Simulation summary

hybrid DFT (HSE06) run on ordered Zr0.2Ti0.8 (I4/m), (100) slab, film 13.1 angstroms in thickness finished: computed energy gap = 0.0 eV